{"formula": "AgAl6", "sg": "R-3m", "case": "substitutional Cd on the Ag site (CdAg), 1-in-4 replacement", "xc": "hybrid DFT (HSE06)", "substitution energy [eV]": 0.42}
{"formula": "Cr2Rh", "sg": "Fd-3m", "case": "substitutional Ni on the Cr site (NiCr), 1-in-16 replacement", "xc": "DFT (r2SCAN)", "substitution energy [eV]": 0.20}
{"formula": "CaAuBi", "sg": "Cmc21", "case": "substitutional Cd on the Au site (CdAu), 1-in-8 replacement", "xc": "optPBE-vdW", "remark": "doubtful: it includes the strain energy of another functional's geometry", "substitution energy [eV]": 0.84}
{"formula": "CdHg2S3", "sg": "C2", "case": "substitutional Ga on the Hg site (GaHg), 1-in-8 replacement", "xc": "rVV10", "substitution energy [eV]": -0.05}
{"formula": "Ba2BiNbO6", "sg": "I4/m", "case": "substitutional Ti on the Nb site (TiNb), 1-in-4 replacement", "xc": "DFT (r2SCAN)", "substitution energy [eV]": 0.76}
{"formula": "Cu10Sn3", "sg": "P63/m", "case": "substitutional In on the Sn site (InSn), 1-in-6 replacement", "xc": "PET-MAD-S 1.6 (machine-learned potential)", "substitution energy [eV]": -0.20}
{"formula": "cubic CaSiO3 perovskite", "sg": "Pm-3m", "case": "substitutional vanadium on the Si site, 1-in-8 replacement", "xc": "hybrid DFT (HSE06)", "remark": "doubtful: it includes the strain energy of another functional's geometry", "substitution energy [eV]": 0.31}
{"formula": "RbBeI3", "sg": "C2/m", "case": "substitutional Br on the I site (BrI) (3-fold site), 1-in-18 replacement", "xc": "DFT-PBEsol", "substitution energy [eV]": -0.60}
{"formula": "SrSnTeO6", "sg": "P312", "case": "In substituting for Sn, 1 in 6", "xc": "PET-OMat-S (machine-learned potential)", "substitution energy [eV]": 1.52}
{"formula": "Al7N2As5", "sg": "Cm", "case": "substitutional Si on the Al site (SiAl) (site 4 of 4), 1-in-14 replacement", "xc": "PET-OMat-S (machine-learned potential)", "substitution energy [eV]": 0.77}
{"formula": "AgAuS2", "sg": "P-1", "case": "substitutional Zn on the Ag site (ZnAg), 1-in-9 replacement", "xc": "r2SCAN+rVV10", "remark": "doubtful: it includes the strain energy of another functional's geometry", "substitution energy [eV]": -0.62}
{"formula": "CuSiO3", "sg": "Pmma", "case": "substitutional Se on the O site (SeO) (2-fold site), 1-in-18 replacement", "xc": "rVV10", "remark": "not the ground state", "substitution energy [eV]": 4.15}
{"formula": "delta-Cr", "case": "Ru at a substitutional site (RuCr) (12-fold site), 1-in-32 replacement", "xc": "DFT (LDA)", "remark": "doubtful: it includes the strain energy of another functional's geometry", "substitution energy [eV]": 0.04}
{"formula": "Zr2IBr5", "sg": "Amm2", "case": "substitutional S on the I site (SI), 1-in-4 replacement", "xc": "r2SCAN+D3(BJ)", "substitution energy [eV]": -0.48}
{"formula": "Sr2Ag4ZnSn3", "sg": "C222", "case": "La substituting for Sr, 1 in 6", "xc": "PET-OMat-S (machine-learned potential)", "substitution energy [eV]": -0.45}
{"formula": "In7As2Sb5", "sg": "C2/m", "case": "substitutional Sn on the As site (SnAs), 1-in-6 replacement", "xc": "r2SCAN+SOC", "remark": "doubtful: it includes the strain energy of another functional's geometry", "substitution energy [eV]": 0.58}
{"formula": "LaYAgCu", "sg": "P4mm", "case": "substitutional Fe on the Cu site (FeCu), 1-in-8 replacement", "xc": "DFT (r2SCAN)", "substitution energy [eV]": 1.44}
{"formula": "β-Al2TiO5", "case": "substitutional Sn on the Al site (SnAl), 1-in-12 replacement", "xc": "MACE-MPA-0 (machine-learned potential)", "substitution energy [eV]": 4.22}
{"formula": "NaInSb", "sg": "P1", "case": "substitutional Sn on the Sb site (SnSb) (8-fold site), 1-in-12 replacement", "xc": "SevenNet-l3i5+D3(BJ) (machine-learned potential)", "remark": "doubtful", "substitution energy [eV]": 0.40}
{"formula": "Hf2IrAl3", "sg": "P63/mmc", "case": "Pd substituting for Ir, 1 in 6", "xc": "GAM", "substitution energy [eV]": 0.51}
{"formula": "ScSCl", "sg": "Pmmn", "case": "Zr substituting for Sc, 1 in 8", "xc": "rev-vdW-DF2", "substitution energy [eV]": 1.31}
{"formula": "Hf2Zr2VS10", "sg": "P3m1", "case": "substitutional Cl on the S site (Cl_S) (site 2 of 10), 1-in-30 replacement", "xc": "r2SCAN+D3(BJ)", "substitution energy [eV]": -0.38}
{"formula": "La2PdSi3", "sg": "Fmmm", "case": "substitutional Ba on the La site (BaLa) (next to 4 Pd and 8 Si), 1-in-8 replacement", "xc": "hybrid DFT (HSE06)", "substitution energy [eV]": 1.44}
{"formula": "SnSiGe2", "sg": "Pmc21", "case": "Sb substituting for Sn (site 1 of 2), 1 in 8", "xc": "optB88-vdW", "remark": "doubtful: it includes the strain energy of another functional's geometry", "substitution energy [eV]": 0.40}